Computed values

methylated amorphous SiO$_{2}$ with 2.8 Si-CH$_{3}$/nm² and 1.4 OH/nm² (model of SiOCH), reaction O-H* + Si2Cl6 → O-Si(SiCl3)Cl2* + HCl, 1.45 nm² slab cell, gas phase at 10 Pa by transition-state theory on HSE06-D3(BJ)//r2SCAN+rVV10 (remark: r2SCAN+rVV10 missed its lab check on sticking probabilities; one patch of a glass that a learned potential made; the slab may have a lower form) -> log10 of the net rate per site in s⁻¹, ignoring competing reactions (150 °C) -4.5, log10 of the net rate per site in s⁻¹, ignoring competing reactions (250 °C) -4.0, log10 of the net rate per site in s⁻¹, ignoring competing reactions (350 °C) -3.7, log10 of the net rate per site in s⁻¹, ignoring competing reactions (450 °C) -3.4